[r²SCAN+rVV10] non-polar orthorhombic (Pbcn) HfO2 with Sc on 12.5% of the cation sites and Ta on 12.5% of the cation sites, stress-free, one quasi-random Hf24Sc4Ta4O64 cell: volume/cation = 36.03 Å³
[r²SCAN+rVV10] antipolar orthorhombic (Pbca) HfO2 with C on 6.25% of the cation sites, stress-free, one quasi-random Hf30C2O64 cell: volume/cation = 32.96 Å³
[r²SCAN+rVV10] wurtzite ZnO, (0001) film at -3% biaxial strain, lowest unconstrained path found for polarization reversal in 48 formula units: volume per cation site (TS) = 23.26 Å³, c/a (TS) = 1.754, computed VBM–CBM gap (at the transition state) = 1.1 eV
[r²SCAN+rVV10] wurtzite GaN with In on 8.33% of the cation sites, stress-free, one quasi-random Ga44In4N48 cell, uniform polarization reversal through the layered hexagonal structure: volume per cation site (TS) = 22.83 Å³, c/a (TS) = 1.422, computed VBM–CBM gap (at the transition state) = 1.7 eV
[r²SCAN+rVV10] Sc-doped wurtzite GaN with Sc on 8.33% of cation sites, (0001) film, +2% biaxial strain, one Ga₄₄Sc₄N₄₈ SQS, lowest-barrier unconstrained switching path found, 48 f.u.: volume per cation site (TS) = 23.99 Å³, c/a (TS) = 1.585, computed VBM–CBM gap (at the transition state) = 2.1 eV
[r²SCAN+rVV10] orthorhombic Pca2_1 ZrO₂:Si with Si on 6.25% of cation sites and the dopants put into adjacent cation planes in turn, the planes normal to the polar phase's c axis, σ = 0, Zr₃₀Si₂O₆₄ cell, uniform +P → tetragonal → −P switching: volume per cation site (TS) = 33.88 Å³, computed VBM–CBM gap (at the transition state) = 4.4 eV
[r²SCAN+rVV10] Ce-substituted Pca2₁ ZrO₂, 6.25% of cation sites, (001) film, in-plane biaxial strain +3%, a single quasi-random Zr₃₀Ce₂O₆₄ configuration: volume/cation = 35.87 Å³, ⟨δ_polar⟩ of the anions from fluorite sites = 0.233 angstrom, average in-plane stress (positive = tensile, negative = compressive) = 10.6 GPa
[r²SCAN+rVV10] HfO₂ in the tetragonal P42/nmc structure with Al replacing 6.25% of the cations, charge-balanced by vacancies on 1.56% of the O sites, coherent with the (001) plane of the polar phase at -3% biaxial strain, in its own most stable orientation, one SQS supercell (Hf₃₀Al₂O₆₃) (remark: the tetragonal cell is distorted, and is tetragonal only on average): volume/cation = 32.14 Å³, average in-plane stress (positive = tensile, negative = compressive) = -10.1 GPa